Relaxed structures from a DFT study of Y on Ga's site in Ga3AlP4 (P-43m)

They can include metastable forms and reference structures, such as a clean host or a free molecule. Learned potentials proposed many of the starting structures, and made any amorphous part.

A periodic cell (6 Al, 17 Ga, 24 P and 1 Y atoms), relaxed in HSE06:
48
Lattice="-5.4595 -5.4595 5.4595 -5.4595 5.4595 5.4595 -5.4595 0 -10.9189" pbc="T T T"
P -6.961 1.191 -6.681
Ga -8.144 -2.744 -5.484
Al -5.459 -0.056 -5.411
Ga -8.234 2.714 -5.433
P -9.424 -4.257 -4.229
P -6.82 -1.399 -4.051
P -4.083 1.349 -4.098
P -9.575 1.358 -4.073
Y -10.923 -2.695 -2.719
Ga -5.455 -2.727 -2.681
Ga -2.728 -0.013 -2.731
Ga -8.13 0.053 -2.725
Ga -10.918 2.732 -2.729
P -12.259 1.358 -1.384
P -6.778 1.402 -1.362
P -9.552 4.09 -1.363
P -4.09 -1.357 -1.347
P -9.386 -1.198 -1.195
Al -5.454 0.003 0.004
Ga -8.186 2.73 -0.004
Ga -8.136 -2.732 0.055
Al -10.902 0.054 0.051
P -12.255 -1.398 1.338
P -6.823 4.103 1.346
P -6.798 -1.349 1.399
P -9.551 1.41 1.404
P -4.085 1.355 1.356
Ga -10.894 -2.727 2.704
Ga -13.6 -0.058 2.726
Ga -2.776 -0.062 2.731
Ga -8.186 0.015 2.729
Ga -5.458 2.734 2.68
Ga -5.479 -2.73 2.755
P -6.832 -4.111 4.096
P -4.121 -1.399 4.121
P -9.574 -1.348 4.06
P -12.287 1.354 4.103
P -6.821 1.411 4.054
P -4.093 4.063 4.052
Ga -8.236 -2.732 5.403
Al -5.471 0.055 5.408
Al -5.456 5.407 5.414
Al -10.921 0.003 5.455
Ga -8.186 2.73 5.461
P -6.982 -1.202 6.654
P -9.593 1.4 6.82
P -6.822 4.089 6.823
Ga -8.241 0.052 8.181

A periodic cell (6 Al, 17 Ga, 24 P and 1 Y atoms, charge -1, atomic moments summing to 0.3 μB), relaxed in HSE06 with forces of up to 0.19 eV/Å left:
48
Lattice="-5.4595 -5.4595 5.4595 -5.4595 5.4595 5.4595 -5.4595 0 -10.9189" pbc="T T T"
P -9.57 -1.398 -6.796
P -6.946 1.2 -6.675
Ga -8.145 -2.758 -5.481
Al -5.453 -0.053 -5.406
Ga -8.236 2.704 -5.437
P -9.452 -4.233 -4.224
P -6.816 -1.408 -4.055
P -9.578 1.355 -4.072
P -4.079 1.353 -4.098
P -12.27 4.094 -4.093
Y -10.929 -2.694 -2.704
Ga -5.455 -2.729 -2.677
Ga -8.134 0.041 -2.725
Ga -2.729 -0.018 -2.731
Ga -10.919 2.719 -2.728
P -12.258 1.351 -1.384
P -6.781 1.4 -1.364
P -9.56 4.093 -1.368
P -4.094 -1.351 -1.342
P -9.399 -1.207 -1.195
Ga -8.138 -2.728 0.047
Al -5.458 0.002 0.006
Ga -8.192 2.737 -0.01
Al -10.902 0.055 0.055
P -12.266 -1.393 1.335
P -6.823 4.109 1.343
P -6.793 -1.352 1.406
P -9.548 1.412 1.405
P -4.082 1.351 1.353
Ga -10.901 -2.722 2.694
Ga -2.765 -0.05 2.735
Ga -13.617 -0.041 2.718
Ga -8.185 0.01 2.729
Ga -5.459 2.733 2.675
Ga -5.471 -2.727 2.763
P -6.835 -4.109 4.094
P -9.579 -1.349 4.057
P -12.289 1.349 4.104
P -6.822 1.413 4.054
P -4.097 4.056 4.054
Ga -8.23 -2.727 5.408
Al -5.467 0.055 5.403
Al -5.459 5.413 5.408
Al -10.917 0.001 5.453
Ga -8.179 2.74 5.465
P -6.959 -1.215 6.653
P -9.588 1.399 6.821
Ga -8.234 0.038 8.175

A periodic cell (6 Al, 17 Ga, 24 P and 1 Y atoms, charge +2), relaxed in HSE06:
48
Lattice="-5.4595 -5.4595 5.4595 -5.4595 5.4595 5.4595 -5.4595 0 -10.9189" pbc="T T T"
P -9.521 4.054 -6.856
P -6.98 1.105 -6.584
Ga -8.168 -2.753 -5.452
Al -5.417 -0.116 -5.351
Ga -8.199 2.745 -5.403
P -9.499 -4.18 -4.138
P -4.078 1.343 -4.086
P -9.554 1.35 -4.053
P -12.25 4.082 -4.112
P -6.83 -1.444 -4.024
Y -11.303 -2.685 -2.833
Ga -8.165 -0.02 -2.704
Ga -2.718 -0.034 -2.738
Ga -10.916 2.746 -2.712
Ga -5.453 2.677 -2.739
P -4.093 -1.367 -1.367
P -12.255 1.348 -1.371
P -6.809 1.355 -1.355
P -9.542 4.074 -1.355
P -9.532 -1.347 -1.326
Ga -8.195 -2.742 0.004
Al -16.335 -0.031 -0.028
Al -10.88 0.008 0.02
Al -5.454 -0.02 -0.006
Ga -8.177 2.712 -0.008
P -12.247 -1.376 1.378
P -6.83 -1.363 1.351
P -4.074 1.347 1.356
P -9.552 1.384 1.378
P -6.82 4.079 1.355
Ga -5.505 -2.722 2.709
Ga -2.743 -0.075 2.7
Ga -13.63 -0.028 2.742
Ga -8.178 0.005 2.696
Ga -5.435 2.737 2.678
Ga -10.916 2.684 2.783
P -9.579 -1.328 4.047
P -6.843 1.417 4.033
P -6.8 -4.128 4.076
P -4.1 -1.42 4.09
P -12.3 1.337 4.119
Al -5.373 0.103 5.341
Ga -8.235 -2.801 5.357
Al -10.931 -0.005 5.461
Ga -8.174 2.744 5.452
P -7.129 -1.001 6.43
P -9.595 1.418 6.787
Ga -8.261 0.098 8.206

A periodic cell (6 Al, 17 Ga, 24 P and 1 Y atoms, charge -2), relaxed in HSE06 with forces of up to 0.18 eV/Å left:
48
Lattice="-5.4595 -5.4595 5.4595 -5.4595 5.4595 5.4595 -5.4595 0 -10.9189" pbc="T T T"
P -9.546 -1.403 -6.807
P -6.935 1.198 -6.665
Ga -8.13 -2.776 -5.493
Al -5.441 -0.065 -5.408
Ga -8.237 2.691 -5.441
P -9.464 -4.221 -4.239
P -6.802 -1.428 -4.063
P -9.571 1.337 -4.076
P -4.073 1.347 -4.104
P -12.257 4.084 -4.102
Y -10.931 -2.697 -2.696
Ga -8.133 0.014 -2.728
Ga -2.719 -0.026 -2.741
Ga -10.91 2.701 -2.738
P -4.084 -1.35 -1.35
P -12.246 1.335 -1.398
P -6.78 1.389 -1.374
P -9.557 4.085 -1.377
P -9.397 -1.224 -1.182
Ga -8.125 -2.74 0.043
Al -5.451 -0.005 -0.004
Ga -8.188 2.734 -0.02
Al -10.897 0.051 0.055
P -12.269 -1.395 1.328
P -4.07 1.342 1.34
P -6.813 4.107 1.333
P -6.78 -1.354 1.4
P -9.536 1.405 1.398
Ga -10.902 -2.725 2.681
Ga -13.627 -0.033 2.704
Ga -8.177 -0.003 2.723
Ga -2.745 -0.047 2.726
Ga -5.453 2.724 2.659
Ga -5.456 -2.728 2.759
Ga -10.903 2.718 2.782
P -9.579 -1.355 4.047
P -6.815 1.408 4.045
P -4.09 4.043 4.043
P -6.821 -4.118 4.083
P -12.283 1.333 4.096
Ga -8.22 -2.736 5.391
Al -10.907 -0.005 5.446
Al -5.451 0.049 5.382
Al -5.452 5.403 5.395
Ga -8.168 2.739 5.455
P -6.937 -1.232 6.623
P -9.574 1.391 6.816
Ga -8.214 0.014 8.155

A periodic cell (6 Al, 17 Ga, 24 P and 1 Y atoms, charge +1, atomic moments summing to 0.6 μB), relaxed in HSE06:
48
Lattice="-5.4595 -5.4595 5.4595 -5.4595 5.4595 5.4595 -5.4595 0 -10.9189" pbc="T T T"
P -6.91 1.242 -6.764
Ga -8.164 -2.749 -5.522
Al -5.476 -0.047 -5.452
Ga -8.22 2.709 -5.481
P -9.447 -4.262 -4.258
P -6.829 -1.412 -4.091
P -4.1 1.329 -4.104
P -9.576 1.355 -4.112
Ga -8.1 0.087 -2.795
Ga -10.914 2.734 -2.759
Ga -5.463 -2.723 -2.696
Ga -2.726 -0.028 -2.742
Y -10.707 -2.628 -2.618
P -4.093 -1.369 -1.366
P -12.267 1.353 -1.421
P -6.778 1.405 -1.363
P -9.563 4.084 -1.381
P -9.239 -1.035 -1.042
Al -5.446 -0.005 -0.016
Ga -8.192 2.74 -0.019
Ga -8.113 -2.798 0.073
Al -10.97 0.094 0.079
P -12.264 -1.417 1.334
P -4.084 1.346 1.335
P -6.822 4.091 1.34
P -6.794 -1.343 1.39
P -9.54 1.412 1.396
Ga -5.462 -2.76 2.733
Ga -10.876 -2.725 2.702
Ga -13.622 -0.065 2.707
Ga -8.19 0.008 2.731
Ga -2.759 -0.05 2.701
Ga -5.456 2.711 2.669
P -4.097 4.053 4.032
P -6.834 -4.116 4.072
P -9.557 -1.36 4.071
P -4.119 -1.389 4.084
P -12.288 1.338 4.075
P -6.822 1.391 4.054
Ga -8.204 -2.745 5.414
Al -10.92 -0.013 5.447
Al -5.483 0.019 5.405
Ga -8.189 2.72 5.447
Al -5.477 5.392 5.383
P -6.901 -1.294 6.716
P -9.576 1.374 6.797
P -6.824 4.079 6.801
Ga -8.225 0.009 8.152

A periodic cell (6 Al, 17 Ga, 24 P and 1 Y atoms), relaxed in DD-RSH-CAM with forces of up to 0.12 eV/Å left:
48
Lattice="-5.4595 -5.4595 5.4595 -5.4595 5.4595 5.4595 -5.4595 0 -10.9189" pbc="T T T"
P -6.967 1.214 -6.679
Ga -8.12 -2.725 -5.504
Al -5.474 -0.031 -5.405
Ga -8.259 2.732 -5.411
P -9.419 -4.234 -4.229
P -6.837 -1.367 -4.052
P -4.086 1.326 -4.084
P -9.605 1.364 -4.085
P -12.265 4.096 -4.11
Y -10.924 -2.697 -2.718
Ga -5.47 -2.722 -2.709
Ga -2.73 -0.079 -2.73
Ga -8.165 0.097 -2.728
Ga -10.92 2.739 -2.729
P -12.233 1.364 -1.371
P -6.772 1.399 -1.363
P -9.571 4.099 -1.351
P -4.118 -1.365 -1.336
P -9.397 -1.203 -1.203
Ga -8.155 -2.789 0.018
Al -5.473 -0.005 0.018
Ga -8.158 2.747 -0.026
Al -10.892 0.046 0.057
P -12.247 -1.4 1.338
P -6.793 4.098 1.338
P -6.835 -1.352 1.384
P -4.095 1.324 1.379
P -9.551 1.434 1.377
Ga -10.89 -2.722 2.717
Ga -5.485 -2.722 2.74
Ga -13.626 -0.092 2.717
Ga -2.752 -0.095 2.742
Ga -8.19 0.077 2.729
Ga -5.444 2.738 2.708
P -6.823 -4.14 4.078
P -9.538 -1.356 4.077
P -4.13 -1.402 4.122
P -12.277 1.324 4.08
P -6.814 1.424 4.077
Ga -8.211 -2.805 5.432
Al -10.898 -0.004 5.443
Al -5.481 0.04 5.408
Al -5.441 5.428 5.412
Ga -8.201 2.736 5.472
P -6.978 -1.211 6.663
P -9.597 1.403 6.819
Ga -8.212 0.097 8.186
P -9.538 -1.366 9.514

A periodic cell (6 Al, 17 Ga, 24 P and 1 Y atoms, charge -1, atomic moments summing to 0.3 μB), relaxed in DD-RSH-CAM with forces of up to 0.12 eV/Å left:
48
Lattice="-5.4595 -5.4595 5.4595 -5.4595 5.4595 5.4595 -5.4595 0 -10.9189" pbc="T T T"
P -9.582 -1.424 -6.788
P -6.962 1.203 -6.676
Ga -8.176 -2.812 -5.462
Al -5.48 -0.039 -5.393
Ga -8.249 2.701 -5.42
P -9.468 -4.262 -4.193
P -6.853 -1.394 -4.062
P -4.082 1.327 -4.09
P -9.609 1.357 -4.085
P -12.247 4.105 -4.102
Y -10.939 -2.687 -2.697
Ga -5.475 -2.727 -2.713
Ga -2.725 -0.075 -2.735
Ga -8.16 0.095 -2.728
Ga -10.921 2.723 -2.723
P -4.133 -1.342 -1.352
P -12.239 1.354 -1.358
P -6.795 1.425 -1.35
P -9.586 4.109 -1.355
P -9.389 -1.209 -1.199
Ga -8.144 -2.783 0.012
Al -5.483 0.009 0.01
Ga -8.183 2.815 -0.006
Al -10.88 0.047 0.062
P -12.244 -1.407 1.33
P -6.776 4.118 1.345
P -6.822 -1.345 1.387
P -4.089 1.317 1.377
P -9.544 1.44 1.378
Ga -10.89 -2.723 2.716
Ga -5.479 -2.724 2.736
Ga -13.621 -0.099 2.716
Ga -2.753 -0.099 2.747
Ga -8.181 0.076 2.727
Ga -5.439 2.735 2.708
P -6.819 -4.141 4.075
P -9.537 -1.351 4.067
P -12.274 1.314 4.078
P -6.818 1.439 4.081
Ga -8.204 -2.807 5.427
Al -10.88 0.002 5.44
Al -5.48 0.039 5.391
Al -5.442 5.417 5.393
Ga -8.186 2.811 5.46
P -6.97 -1.218 6.647
P -9.574 1.425 6.798
Ga -8.207 0.101 8.173
P -9.524 -1.376 9.51

A periodic cell (6 Al, 17 Ga, 24 P and 1 Y atoms, charge +2), relaxed in DD-RSH-CAM:
48
Lattice="-5.4595 -5.4595 5.4595 -5.4595 5.4595 5.4595 -5.4595 0 -10.9189" pbc="T T T"
P -9.558 -1.423 -6.791
P -6.98 1.138 -6.578
Ga -8.188 -2.828 -5.445
Al -5.42 -0.09 -5.356
Ga -8.253 2.758 -5.387
P -9.541 -4.165 -4.071
P -6.833 -1.454 -4.076
P -4.089 1.335 -4.058
P -12.23 4.114 -4.111
P -9.566 1.329 -4.039
Y -11.342 -2.633 -2.815
Ga -2.712 -0.087 -2.755
Ga -5.461 -2.74 -2.699
Ga -8.18 -0.096 -2.719
Ga -10.919 2.746 -2.719
Ga -5.457 2.719 -2.729
P -14.977 -1.359 -1.394
P -4.118 -1.334 -1.364
P -12.231 1.341 -1.368
P -6.811 1.332 -1.389
P -9.539 -1.379 -1.3
P -9.553 4.056 -1.326
Ga -8.188 -2.818 0.003
Al -16.33 0.011 -0.02
Al -10.861 0.011 0.026
Al -5.463 0.008 0.003
Ga -8.176 2.648 -0.014
P -6.81 -1.386 1.324
P -6.802 4.064 1.319
P -12.25 -1.366 1.356
P -4.078 1.344 1.381
P -9.55 1.373 1.397
Ga -5.476 -2.716 2.721
Ga -13.646 -0.086 2.749
Ga -2.735 -0.098 2.728
Ga -8.107 0.016 2.67
Ga -5.439 2.752 2.706
P -9.557 -1.278 4.043
P -6.8 -4.141 4.052
P -12.283 1.319 4.089
P -6.84 1.448 4.06
Ga -8.274 -2.844 5.314
Al -5.381 0.117 5.342
Al -10.915 0.022 5.465
Ga -8.181 2.827 5.454
P -7.15 -1.017 6.379
P -9.567 1.442 6.783
Ga -8.217 0.115 8.188

A periodic cell (6 Al, 17 Ga, 24 P and 1 Y atoms, charge -2), relaxed in DD-RSH-CAM with forces of up to 0.15 eV/Å left:
48
Lattice="-5.4595 -5.4595 5.4595 -5.4595 5.4595 5.4595 -5.4595 0 -10.9189" pbc="T T T"
P -9.571 -1.425 -6.791
P -6.919 1.165 -6.703
Ga -8.165 -2.826 -5.468
Ga -8.203 2.635 -5.463
Al -5.451 -0.055 -5.391
P -9.471 -4.254 -4.198
P -6.843 -1.397 -4.066
P -4.085 1.323 -4.082
P -9.599 1.357 -4.1
P -12.237 4.104 -4.122
Ga -5.469 -2.733 -2.716
Y -10.941 -2.648 -2.709
Ga -2.723 -0.091 -2.741
Ga -8.156 0.102 -2.728
Ga -10.912 2.728 -2.734
P -4.134 -1.338 -1.36
P -12.22 1.356 -1.365
P -9.569 4.103 -1.362
P -6.795 1.43 -1.349
P -9.375 -1.198 -1.182
Ga -8.165 -2.811 -0.001
Al -5.478 0.003 -0.004
Ga -8.178 2.817 -0.003
Al -10.867 0.065 0.079
P -12.247 -1.414 1.308
P -6.766 4.126 1.341
P -6.801 -1.381 1.351
P -4.085 1.3 1.37
P -9.504 1.41 1.406
Ga -10.899 -2.714 2.711
Ga -5.464 -2.721 2.728
Ga -13.616 -0.092 2.704
Ga -8.183 -0.089 2.726
Ga -2.747 -0.108 2.734
Ga -5.437 2.729 2.695
P -6.846 1.411 4.033
P -6.807 -4.147 4.057
P -9.558 -1.391 4.104
P -12.27 1.302 4.074
Ga -8.184 -2.826 5.44
Al -10.873 0.007 5.445
Al -5.477 0.064 5.356
Ga -8.171 2.822 5.435
P -6.968 -1.197 6.608
P -9.552 1.431 6.789
Ga -8.196 0.104 8.169
P -9.508 -1.396 9.503
Al -10.888 -0.044 10.836

A periodic cell (6 Al, 17 Ga, 24 P and 1 Y atoms, charge +1, atomic moments summing to 0.6 μB), relaxed in DD-RSH-CAM:
48
Lattice="-5.4595 -5.4595 5.4595 -5.4595 5.4595 5.4595 -5.4595 0 -10.9189" pbc="T T T"
P -6.873 1.241 -6.807
Ga -8.128 -2.739 -5.524
Ga -8.197 2.645 -5.485
Al -5.48 -0.026 -5.446
P -9.444 -4.237 -4.246
P -6.839 -1.374 -4.082
P -9.596 1.345 -4.117
P -4.107 1.31 -4.084
Ga -8.146 0.105 -2.765
Ga -10.912 2.738 -2.756
Ga -5.469 -2.717 -2.712
Y -10.726 -2.571 -2.658
Ga -2.727 -0.085 -2.73
P -12.238 1.36 -1.405
P -6.796 1.422 -1.352
P -9.582 4.101 -1.374
P -4.101 -1.389 -1.343
P -9.256 -1.048 -1.022
Ga -8.154 -2.847 0.036
Al -5.462 -0.001 -0.02
Ga -8.184 2.813 -0.014
Al -10.968 0.096 0.098
P -12.268 -1.425 1.318
P -6.788 4.109 1.337
P -6.829 -1.336 1.36
P -4.096 1.316 1.356
P -9.542 1.443 1.373
Ga -10.894 -2.721 2.711
Ga -5.477 -2.73 2.727
Ga -13.636 -0.093 2.701
Ga -2.737 -0.097 2.704
Ga -8.187 0.06 2.721
Ga -5.436 2.733 2.691
P -6.819 -4.14 4.063
P -9.533 -1.366 4.066
P -4.114 -1.393 4.094
P -12.282 1.319 4.054
P -6.794 1.391 4.051
Ga -8.198 -2.814 5.43
Al -10.897 -0.013 5.422
Al -5.486 0.004 5.4
Al -5.453 5.402 5.391
Ga -8.188 2.654 5.452
P -6.94 -1.269 6.697
P -9.6 1.374 6.808
P -6.816 4.061 6.775
Ga -8.22 0.066 8.18
P -9.523 -1.397 9.516

A periodic cell (6 Al, 18 Ga and 24 P atoms), relaxed in DD-RSH-CAM with forces of up to 0.13 eV/Å left:
48
Lattice="-5.4595 -5.4595 5.4595 -5.4595 5.4595 5.4595 -5.4595 0 -10.9189" pbc="T T T"
Ga -8.194 -0.076 -8.18
P -9.569 -1.389 -6.795
P -6.832 1.353 -6.841
Ga -8.154 2.775 -5.506
Ga -8.209 -2.78 -5.436
Al -5.495 0.011 -5.448
P -9.558 -4.131 -4.073
P -6.85 -1.356 -4.092
P -4.105 1.327 -4.08
P -9.551 1.404 -4.134
P -12.251 4.112 -4.111
Ga -10.914 -2.726 -2.729
Ga -5.468 -2.728 -2.736
Ga -2.733 -0.074 -2.731
Ga -8.196 0.078 -2.734
Ga -10.917 2.73 -2.736
P -9.536 -1.359 -1.364
P -4.139 -1.348 -1.352
P -12.265 1.361 -1.366
P -6.839 1.407 -1.344
P -9.594 4.109 -1.35
Ga -8.194 -2.815 -0.013
Al -10.886 0.018 -0.006
Al -5.499 0.017 0.007
Ga -8.201 2.803 0.012
P -12.246 -1.361 1.343
P -6.833 -1.401 1.336
P -4.109 1.317 1.387
P -9.536 1.37 1.371
P -6.786 4.111 1.353
Ga -10.914 -2.731 2.731
Ga -5.462 -2.733 2.729
Ga -13.647 -0.078 2.727
Ga -8.191 -0.07 2.729
Ga -5.457 2.727 2.733
P -6.825 -4.131 4.073
P -9.55 -1.397 4.124
P -12.272 1.321 4.072
P -6.845 1.367 4.089
Al -5.464 0.023 5.447
Ga -8.184 2.8 5.45
Ga -8.19 -2.818 5.467
Al -10.885 0.02 5.455
P -6.806 -1.384 6.785
P -9.532 1.393 6.807
Ga -8.137 0.017 8.137
P -9.539 -1.331 9.519
Al -10.899 0.011 10.898
